rVV10 predicts that rhombohedral GeSb<sub>2</sub>S<sub>4</sub> (R3m, rhombohedral) has a bulk modulus of 40 GPa.

rigid-ion Morse (force field) gives orthorhombic Sr<sub>2</sub>ZrTiO<sub>6</sub> (Amm2, orthorhombic) (remark: doubtful) a bulk modulus of 175 GPa.

MACE-MPA-0 (machine-learned potential) gives monoclinic Fe<sub>3</sub>Ir<sub>3</sub>AsP<sub>2</sub> (Pm, monoclinic) a bulk modulus of 204 GPa.

DFT-PBEsol predicts that cubic V<sub>2</sub>WRe (Fm-3m, cubic) has a bulk modulus of 287 GPa.

PET-OMAD-S (machine-learned potential) gives trigonal Sc<sub>3</sub>In<sub>2</sub>GaN<sub>6</sub> (P3m1, trigonal) a bulk modulus of 189 GPa.

MACE-MPA-0 (machine-learned potential) predicts that monoclinic PdPtNi<sub>6</sub>Si<sub>8</sub> (Pm, monoclinic) has a bulk modulus of 161 GPa.

PET-MAD-S 1.6 (machine-learned potential) gives monoclinic Sb<sub>7</sub>GaAs<sub>8</sub> (Pm, monoclinic) a bulk modulus of 37 GPa.

PET-OMat-S (machine-learned potential) gives Ti2Ta2Co5Ni (P4mm) a bulk modulus of 179 GPa.